{"formula": "4H-carborundum", "case": "Si self-interstitial (Si_i), 4H polytype, charge +1, spin 1/2, about C1 symmetry, nucleus: Si with 4 C at 1.87 to 1.89 Å, 2.93 Å from the atom with the most spin", "xc": "DD-PBE0 on HSE06 geometries", "remark": "this charge is never the stable one; probably depends on the cell's size; sensitive to the k-mesh", "net spin within the atom's Voronoi cell [electrons]": 0.028}
{"formula": "monoclinic hafnium(IV) oxide", "sg": "No. 14", "case": "H-Y pair (H_i–Y_Hf), charge -1, spin 1/2, about C1 symmetry, nucleus: Y with 7 O at 2.15 to 2.35 Å and 1 H at 2.73 Å, part of the defect, 4.23 Å from the atom with the most spin", "xc": "PBEsol on HSE06 geometries", "remark": "this charge is never the stable one", "net spin within the atom's Voronoi cell [electrons]": 0.000}
{"formula": "GaP (gallium monophosphide)", "case": "vacancy-Si pair (Va_P–Si_Ga), charge +1, spin 1/2, about Cs symmetry, nucleus: Ga with 4 P at 2.35 to 2.39 Å, 3.9 Å from the atom with the most spin", "xc": "PBEsol on HSE06 geometries", "remark": "this charge is never the stable one", "net spin within the atom's Voronoi cell [electrons]": 0.021}
{"formula": "hexagonal lanthanum sesquioxide", "sg": "No. 164", "case": "N-Ge pair (N_O–Ge_La), charge +1, spin 1/2, on the O site with 4 La at a mean 2.39 Å, about C1 symmetry, nucleus: La with 6 O at 2.35 to 2.75 Å and 1 N at 2.61 Å, 2.61 Å from the atom with the most spin", "xc": "DD-PBE0 on HSE06 geometries", "remark": "this charge is never the stable one", "net spin within the atom's Voronoi cell [electrons]": 0.002}